Within optB88-vdW, scheelite-type silver pertechnetate (under uniaxial strain of +3% in the [001] direction, other dimensions fixed) is found to have a direction-averaged hole mass m_h (harmonic mean) of 2.260 m_0.
CoCuIn3 (P3m1) (+1% biaxial strain in the (11-20) plane) was studied in MACE-MPA-0 (machine-learned potential), where its strain energy per atom equals 1.666 meV/atom and its ⟨σ_∥⟩ (tension positive) equals 1.395 GPa.
Within PET-OMat-S (machine-learned potential), Na4Co4PAs3 (Pmm2) is found to have a frequency of the lowest Γ-point optical mode (negative values denote imaginary frequencies) of 85.76 cm⁻¹.
Within SevenNet-l3i5 (machine-learned potential), a sheet of AlTaSe2Te2 (+1.5% uniaxial strain along a shortest lattice vector) (remark: doubtful: it relaxed to a cell whose proportions differ from the given one's by over 8%) is found to have a strain energy per atom of 0.905 meV/atom and a uniaxial stress (tension positive) of 0.471 N/m.
RbMg2AsSe (I-4m2) was studied in PBE+D3(BJ) (remark: without LO-TO splitting), where its ω_max(Γ) equals 320 cm⁻¹.
Ga5AlP6 (C222) (-1.2% biaxial strain in the (001) plane) was studied in PET-OMAD-S (machine-learned potential), where its mean atomic volume equals 20 Å3/atom.
N₂OTiZr (Cc) was studied in PBE, where its direction-averaged hole mass m_h (harmonic mean) equals 1.484 m_0.
CdLiO₄P (I4̄) ((110) plane strained biaxially by +1.6%, remaining dimensions unchanged) was studied in PBE, where its total (electronic + ionic) dielectric constant equals 7.
EuYRu₄Al₆ intermetallic (P6/mmm) (sheared by +0.75% between the [11̄00] and [0001] axes) was studied in PBEsol, where its magnetic moment per atom equals 0.6 μB per atom.
cadmium phosphide (Pn3̄m) was studied in r2SCAN, where its heat of formation equals 0.1 eV per atom. When Cd3P2 (P42/nmc) is measured, the formation enthalpy is -113 kJ/mol (298 K).
Within PBEsol, FeNi3B4 (Cm) is found to have a magnetic moment per atom of 0.1 μB per atom.
Within PBE+D3(BJ), the lead tin phosphide PbSnP₂ (P3m1) is found to have a frequency of the lowest Γ-point optical mode (negative values denote imaginary frequencies) of 33.23 cm⁻¹.
Within PBEsol, the hafnium zirconium titanium oxide HfZr₂TiO₈ (I4̄) (+1% [001] uniaxial strain) is found to have a mean lateral strain ε_lat of -0.162 %.
GeSi₅ (P3m1) (under 3 GPa) was studied in Tersoff (force field), where its mean atomic volume equals 20 Å3/atom.
RuP2 (Pnnm) (on the lattice of RuAs2) was studied in r2SCAN+rVV10, where its G_H equals 112.0 GPa, its VRH Young's modulus equals 241.5 GPa, its Poisson's ratio (Hill) equals 0.078, its longitudinal wave speed c_L in a polycrystal equals 6.734 km s⁻¹ and its polycrystalline transverse sound velocity equals 4.555 km s⁻¹.
Within r2SCAN, YScAlN3 (Amm2) is found to have a heat of formation of -1.6 eV per atom.
the zirconium tin oxide ZrSnO₄ (Pnc2) (in the unit cell of TiSnO₄) was studied in LDA, where its direction-averaged hole mass m_h (harmonic mean) equals 2.263 m_0.
the magnesium zinc oxide MgZn₃O₄ (Amm2) (-1.6% [010] uniaxial strain) was studied in PET-OMat-S (machine-learned potential), where its mean atomic volume equals 12 Å3/atom.
Within PBE, rutile magnesium fluoride (+1.6% [110] uniaxial strain) is found to have a total (electronic + ionic) dielectric constant of 6. In the lab, unstrained MgF2 (P42/mnm) shows a static permittivity of 5.5.
Within Stillinger-Weber (force field), the mercury zinc sulfide HgZn₃S₄ (P4̄m2) ((001)-plane biaxial strain: +1.2%) is found to have a frequency of the lowest Γ-point optical mode (negative values denote imaginary frequencies) of 52.33 cm⁻¹.
Within SevenNet-0 (machine-learned potential), the yttrium hafnium zirconium oxide Y₄HfZrO₁₀ (Amm2) ((100)-plane biaxial strain: +1.5%) is found to have a strain energy per atom of 5.840 meV/atom and a ⟨σ_∥⟩ (tension positive) of 3.855 GPa.
Within PBE+D3(BJ), S₇SeW₄ (Cm) (remark: doubtful) is found to have an effective mass of electrons of 0.49 m_0.
the indium gallium nitride InGaN₂ (P4̄m2) was studied in PBE, where its frequency of the lowest Γ-point optical mode (negative values denote imaginary frequencies) equals 143.3 cm⁻¹.
the calcium cadmium oxide Ca₃CdO₄ (Cmmm) (-1.5% [100] uniaxial strain) was studied in r2SCAN, where its strain energy per atom equals 1.868 meV/atom and its applied uniaxial stress (σ > 0 for tension) equals -2.765 GPa.
GeO₆Si₂ (C2) was studied in PBE, where its calculated E_g equals 4.6 eV.
Within PBE, the hafnium zirconium niobium oxide Hf₂ZrNbO₈ (P4̄m2) (+1.5% [110] uniaxial strain) is found to have a mean atomic volume of 11 Å3/atom.
the yttrium indium nitride YInN₂ (Pm) was studied in PET-OMat-S (machine-learned potential), where its frequency of the lowest Γ-point optical mode (negative values denote imaginary frequencies) equals 92.17 cm⁻¹.
Within PBEsol, strontium orthoplumbate (Pbam) (+1.5% [100] uniaxial strain) is found to have a largest Pb–ligand distance in the first coordination shell of 2.303 Å and a mean lateral strain ε_lat of -0.428 %.
ReMoN2O2 (Pc) (at 6 GPa) was studied in PBE, where its calculated E_g equals 0.0 eV.
Within PET-MAD-S 1.6 (machine-learned potential), AgAuBr2 (P3m1) (remark: doubtful: it includes the strain energy of another functional's geometry) is found to have a heat of formation of -0.2 eV per atom.
MoWSSe3 (P3m1) (-1.5% uniaxial strain along [0001]) was studied in rev-vdW-DF2, where its calculated E_g equals 0.7 eV.
the lead tin selenide Pb₄SnSe₅ (I4/mmm) was studied in PBE, where its bulk modulus B_0 equals 47 GPa.